According to G0W0@ωB97X-D3(BJ)//ωB97X-D3(BJ), gaseous In(vinyl)2 (name: divinylindium) (remark: not checked against measurements) has a negative of the energy of occupied level 13 relative to vacuum, counted from the highest, degenerate levels grouped of 23.4 eV, a negative of the energy of occupied level 14 relative to vacuum, counted from the highest, degenerate levels grouped of 24.0 eV, a negative of the energy of occupied level 15 relative to vacuum, counted from the highest, degenerate levels grouped of 24.2 eV and a negative of the energy of occupied level 16 relative to vacuum, counted from the highest, degenerate levels grouped of 24.3 eV.